phonons at Γ and the response to a field (r²SCAN+rVV10) run on Ge4Te3Se (R3m), temperature: 900, bands: hse06, carriers: electrons, doping: 19 finished: static relative permittivity supplied to AMSET = 82.0, effective PO phonon energy ħω_PO = 20 meV
r²SCAN run on Mn2Fe2AsSe2 (#129) finished: modulus of elasticity in shear = 37 GPa, Young modulus = 97 GPa
r²SCAN+rVV10 run on AgTe3 (R-3m), (10-17) surface finished: γ_surf = 0.30 J m-2
r²SCAN+rVV10 run on ZnIrSbS2 (#29) finished: bulk elastic modulus = 124 GPa
r²SCAN+U run on Na3Li2Cu3Ti4O12 (#2) (remark: without LO-TO splitting) finished: top zone-centre optical mode = 747 1/cm
r²SCAN run on LiMgBeBC2 (Pmma) finished: D_calc = 2.43 g cm⁻³, formation energy ΔEcp relative to the most competing phases = 213 meV atom⁻¹, atomisation energy per atom = 4.83 eV atom⁻¹, density of states at the Fermi level = 0.05 per eV per atom
r²SCAN+rVV10 run on NaBa8Sb7O24 (#119) finished: D_calc = 6.68 g cm⁻³, atomisation energy per atom = 5.01 eV atom⁻¹
r²SCAN run on YNb3O6 (P63/mcm) finished: E_form = -2.99 eV atom⁻¹
r²SCAN run on Ta3Tc (#129), (104) surface plane finished: γ_surf = 2.88 J m-2
rev-vdW-DF2 run on InSb2Se (#12) finished: cell volume per atom = 29.4 Å^3/atom
r²SCAN run on Sc4Rh3Ir (#123) finished: modulus of elasticity in shear = 65 GPa, Young modulus = 171 GPa
r²SCAN run on Hf2Nb9Tc (#25) finished: E_form = -0.07 eV atom⁻¹
r²SCAN run on Sc3BeB5 (#189), spin-orbit: if heavy finished: electrical resistivity due to phonon scattering at room temperature in the direction of highest conductivity (r²SCAN plus any spin-orbit coupling correction) = 12.63 μΩ cm, resistivity along the most resistive direction divided by that along the least resistive (r²SCAN, any spin-orbit correction included) = 1.15, resistivity due to phonon scattering at 77 K, calculated with Ziman's formula = 0.47 μΩ cm, temperature coefficient of the phonon-limited resistivity at room temperature (r2SCAN, with any spin-orbit correction) = 0.534 % per K, τ_Drude (300 K, r2SCAN, SOC-corrected where applicable) = 16.6 fs, plasma frequency ωp (r²SCAN, with any spin-orbit correction) = 4.61 eV
r²SCAN run on GeSiB7As7 (#25), (101) surface plane finished: γ_surf = 1.36 J m-2
ensemble Monte Carlo (on r²SCAN's valleys corrected by HSE06) run on barium zinc oxysulfide (#186), bands: hse06, direction: fastest, kelvin: 300, field: 100, length: 50 finished: electron ⟨v⟩ over the first 50 nm travelled at F = 100 kV/cm = 1.03 10⁷ cm/s, μe along the field (Monte Carlo) = 150 cm2/V·s
r²SCAN run on Ba2ZrO3(TeO3) (#8) finished: D_calc = 6.20 g cm⁻³, formation energy ΔEcp relative to the most competing phases = 89 meV atom⁻¹, atomisation energy per atom = 5.67 eV atom⁻¹